Ca2 Pt1 Rh1 Si2 [No. 11], 2/2 superlattice / SG4 / ΔHf: -0.8 eV atom⁻¹
MnZnMo2O8 [P-1], 2 + 2 superlattice / DFT-r2SCAN / ΔHf: -2.1 eV atom⁻¹
Ge1 Hf1 Ti1 [No. 129] / PET-OMAD-S (machine-learned potential) / ΔHf: -0.8 eV atom⁻¹
ordered Hf0.5Zr0.5NiSiGe [No. 25], 1/1 superlattice / DFT (LDA) (remark: doubtful: it includes the strain energy of another functional's geometry) / ΔHf: -0.7 eV atom⁻¹
Ge1 Mn1 Pd2 [No. 63] / DFT-PBEsol / ΔHf: -0.3 eV atom⁻¹
ordered Si0.5Ge0.5SSe [No. 12], 1/1 superlattice / rev-vdW-DF2 / ΔHf: -0.4 eV atom⁻¹
Co1 Ge1 Mn1 [No. 194] / MACE-MPA-0 (machine-learned potential) / ΔHf: -0.2 eV atom⁻¹
AlNbO4 [Fd-3m] / DFT-r2SCAN / ΔHf: -2.9 eV atom⁻¹
Ba1 Ca4 Se1 Sr1 Te5 [No. 12], 2/2 superlattice / DFT-HSE06 / ΔHf: -1.9 eV atom⁻¹
Pt2Ni [I4/mmm] / DFT (LDA) / ΔHf: -0.1 eV atom⁻¹
Pt1 S1 Se3 Sn1 [No. 8] / RPA@r²SCAN / ΔHf: -0.5 eV atom⁻¹
Ir3 Mn1 [No. 194] / TM (remark: not the ground state; doubtful: it includes the strain energy of another functional's geometry) / ΔHf: -0.1 eV atom⁻¹
chalcopyrite MgSiAs2 [No. 122] / TPSS (remark: doubtful: it includes the strain energy of another functional's geometry) / ΔHf: -0.3 eV atom⁻¹
VW2Si3C6 [P3m1] / OFR2 (remark: doubtful: it includes the strain energy of another functional's geometry) / ΔHf: 0.1 eV atom⁻¹
C1 Co1 Ir1 Mg1 Ru1 [No. 47], 1/1 superlattice / RPA@PBEsol (remark: doubtful: it includes the strain energy of another functional's geometry) / ΔHf: 0.0 eV atom⁻¹
Co4 Fe1 Nb1 [No. 216] / DFT (LDA) (remark: doubtful: it includes the strain energy of another functional's geometry) / ΔHf: -0.1 eV atom⁻¹